Calculated properties

| Crystal | Space group | Functional | Lowest optical phonon at the zone centre (negative if imaginary) [cm⁻¹] |
|---|---|---|---|
| Zn₂MgSr | Amm2 | HSE06 | 71.30 |